When trigonal NbMo₃S₇Se (P3m1) is calculated with GFN1-xTB (tight binding) (remark: doubtful: it relaxed to a cell whose proportions differ from the given one's by over 8%), the frequency of the lowest Γ-point optical mode (negative values denote imaginary frequencies) is 11.45 cm⁻¹.
When trigonal InAl₅As₆ (P3m1) is calculated with GGA-PBEsol, the frequency of the lowest Γ-point optical mode (negative values denote imaginary frequencies) is 34.88 cm⁻¹.